Computed values

Task: estimate the r²SCAN result for Sc3Au2Rh in P4/mmm.
Answer: density of states within about 0.2 eV of the Fermi level 0.664 states/eV per atom, Drude plasma energy (mean over directions) 5.614 eV, Drude plasma energy (in the basal plane) 6.004 eV, Drude plasma energy (along c) 4.740 eV, resistivity times mean free path, ρλ (mean over directions) 9.775 10⁻¹⁶ Ω m² and resistivity times mean free path, ρλ (in the basal plane) 8.749 10⁻¹⁶ Ω m²

Task: estimate the HSE06 result for NaSnSb in R3m.
Answer: calculated band gap 0.2 eV

Q: What does PET-OMAD-S (machine-learned potential) give for CaCdC2N4 in R-3m (1 + 1 superlattice)?
A: The formation energy is -0.5 eV per atom.

Q: What does r²SCAN give for Ga2O3 (gallium oxide) in R3m?
A: The energy relative to the C2/m structure is 86.55 meV/atom.

Q: What does PET-OMat-S (machine-learned potential) give for SrAl2C2 in P-3m1 (-1% biaxial strain in the (0001) plane)?
A: The energy relative to the unstrained cell is 2.677 meV/atom and the mean in-plane stress, positive in tension is -3.036 GPa.

Task: estimate the PBEsol result for GaSc4N5 in I-4.
Answer: mean electronic relative permittivity 6.658, long-wavelength refractive index (mean over directions) 2.580 and birefringence (extraordinary less ordinary index) 0.001

Task: estimate the r2SCAN+SOC result for PtAg2Cu4 in I4/mmm.
Answer: volume 15 Å³ per atom

Q: What does rVV10 give for NbPd2 in Immm (-3% biaxial strain in the (100) plane)?
A: The volume is 16 Å³ per atom.